Calculated properties

formula, symmetry, functional, refractive indices for light polarised (across c), refractive indices for light polarised (along c), observed
4H-SiC, P63mc, DFT-r2SCAN, 2.561, 2.611, "refractive index 2.659 (4H, in the basal plane), refractive index 2.712 (4H, at 589 nm, along c, 300 K)"